Within r2SCAN+rVV10, Y(MeCp)3 adsorbed on α-cristobalite SiO2(101) with 4.9 single silanols per nm² (coverage 0.61 per nm², intact) is found to have a net Bader charge of the adsorbate of 0.05 e and an E_vac(after adsorption) − E_vac(before adsorption) of -0.18 eV. SiF(CH3)2/Ru(0001) was studied in rev-vdW-DF2, where its net Bader charge of the adsorbate equals 0.04 e, its adsorption-induced work function change at a coverage of one adsorbate per 1.02 nm² equals -0.54 eV and its maximum harmonic vibrational wavenumber of the adsorbate equals 3032 cm⁻¹. Mo(C2H5)/Mo(110) was studied in rev-vdW-DF2, where its net Bader charge of the adsorbate equals -0.16 e, its adsorption-induced work function change at a coverage of one adsorbate per 1.12 nm² equals -0.73 eV and its maximum harmonic vibrational wavenumber of the adsorbate equals 3014 cm⁻¹.